Ag2Co4MoTi (No. 115) was studied in DFT-PBEsol, where its N(E) within ~0.2 eV of EF equals 0.559 states/eV per atom. Within DFT-HSE06, SnInNi (No. 216) is found to have a calculated VBM–CBM gap of 0.00 eV. Within BLYP, Cd7ZnSeTe7 (No. 25) is found to have a calculated VBM–CBM gap of 0.50 eV. Cs2FeBrF6 (I4/mmm) (-1.2% uniaxial strain along [110]) was studied in DFT-r2SCAN, where its total magnetic moment per atom equals 0.50 μ_B/atom. Mg3Y3CuSi2 (P-62m) was studied in DFT-PBEsol, where its unit cell dimension a equals 7.139 angstrom, its unit-cell parameter c equals 4.209 angstrom, its volumetric mass density equals 4.106 g cm⁻³ and its average nearest-neighbor distance equals 2.814 angstrom. Within GW (G0W0@PBE), GaScN2 (No. 156) (pressurized to 3 GPa) is found to have a calculated direct gap Eg,dir of 3.288 eV. Within v2-sregTM, Ru4Pt3 (I4/mmm) is found to have a N(E) within ~0.2 eV of EF of 0.862 states/eV per atom. TaNb2MoS8 (Pmm2) (at 1.5 GPa) was studied in r2SCAN+D3(BJ), where its N(E) within ~0.4 eV of EF equals 0.535 states/eV per atom. Within DFT-HSE06, PtNi3Pd8 (No. 1) ([100] axis strained uniaxially by -1.6%) is found to have a N(E) within ~0.4 eV of EF of 0.400 states/eV per atom, a spin polarisation of the electronic states near the Fermi level of -37.66 % and a largest atomic spin magnetic moment of 1.466 Bohr magnetons. AlMn (No. 221) (+2.4% (001) biaxial strain) was studied in MS1, where its N(E) within ~0.2 eV of EF equals 0.579 states/eV per atom, its mean Fermi velocity ⟨vF⟩ equals 4.197 10⁵ m/s, its spin polarisation of the electronic states near the Fermi level equals -9.91 %, its largest atomic spin magnetic moment equals 2.586 Bohr magnetons, its ΔE vs. the undeformed cell equals 8.832 meV/atom and its average in-plane stress (tensile positive) equals -4.549 GPa. Experimentally, unstrained AlMn (τ, P4/mmm) has an ordered moment of 1.94 μB (for Mn). Mo7Mn (No. 123) (+1.6% (100) biaxial strain) was studied in PBEsol+DMFT, where its largest long-lived d-shell local moment in the paramagnetic state equals 1.693 Bohr magnetons, its max. d-shell μ_inst equals 2.576 Bohr magnetons and its quasiparticle mass renormalization equals 1.997. Within DFT-HSE06, Pb3Te2Br2 (No. 12) (-1.5% (001) biaxial strain) is found to have a threshold energy for strong absorption (10 per micrometer) of 2.219 eV, a reflectance R at λ = 589 nm of 37.41 %, a n(589 nm) of 4.135, an optical constant k at λ = 589 nm of 0.239, a n(193 nm) of 0.882 and an optical constant k at λ = 193 nm of 1.362. V5CoSi2 (P-4m2) was studied in DFT-PBEsol, where its E_form equals -0.55 eV atom⁻¹. Within TPSS, MgB2GeO6 (No. 148) (strained +4.5% in shear between [1-100] and [0001]) is found to have a calculated direct gap Eg,dir of 4.660 eV. Within DFT-PBEsol, CeSi (No. 62) ([010] axis strained uniaxially by +1.6%) is found to have a calculated VBM–CBM gap of 0.00 eV. In experiments on unstrained CeSi (FeB type, Pnma), the band gap is 0 eV (a metal, no gap). Within r2SCAN+rVV10, SnSTe (No. 39) is found to have a unit cell dimension a of 12.82 angstrom, a unit cell dimension b of 3.924 angstrom, a unit-cell parameter c of 6.659 angstrom, a volumetric mass density of 5.519 g cm⁻³ and an average nearest-neighbor distance of 2.728 angstrom. Pd6CoFe (No. 123) (pressurized to 5 GPa) was studied in DFT-HSE06, where its total magnetic moment per atom equals 0.98 μ_B/atom. Within DFT-PBEsol, Ge7Si2C3 (No. 156) is found to have a N(E) within ~0.4 eV of EF of 0.205 states/eV per atom. C7H4BrNS (P21) (at 3 GPa) was studied in rVV10, where its calculated direct gap Eg,dir equals 2.030 eV. Within DFT-r2SCAN, Pt2SnZrS8 (No. 12) is found to have a volumetric mass density of 5.418 g cm⁻³, an average nearest-neighbor distance of 2.435 angstrom, a unit cell dimension a of 12.13 angstrom, a unit cell dimension b of 7.178 angstrom, a unit-cell parameter c of 7.372 angstrom and a ∠(a, c) of the conventional cell of 125.1 degrees. MoVF6 (No. 148) was studied in PET-OMat-S (machine-learned potential), where its C44 equals 34.71 GPa, its Poisson's ratio (Hill) equals 0.020, its speed of sound (longitudinal, polycrystalline) equals 3.330 km/s, its shear sound speed (polycrystalline) equals 2.331 km/s and its ΘD (elastic) equals 307.8 K. CdPbF4 (No. 123) (pressurized to 5 GPa) was studied in DFT-HSE06, where its electron effective mass equals 0.47 mₑ. ScSi2 (C2/m) was studied in SCAN+rVV10, where its N(E) within ~0.2 eV of EF equals 0.367 states/eV per atom. Within DFT (LDA), TaLi3Se4 (No. 121) is found to have a polycrystalline shear modulus in the Voigt-Reuss-Hill approximation of 7.55 GPa, a VRH-averaged elastic modulus E of 20.84 GPa, a C11 of 40.43 GPa, a C12 of 22.19 GPa and a C13 of 24.36 GPa.